Simulation summary

## Hf<sub>3</sub>Zr<sub>3</sub>GaBi<sub>2</sub> (P-62m), +3% biaxial strain in the (11-20) plane
r2SCAN meta-GGA results
density of states within about 0.2 eV of the Fermi level: 0.296 states/eV per atom
mean in-plane stress, positive in tension: 5.160 GPa

## Nb2Co3Cu (R-3m), +2% biaxial strain in the (10-10) plane, other dimensions held
MVS results
density of states within about 0.2 eV of the Fermi level: 1.421 states/eV per atom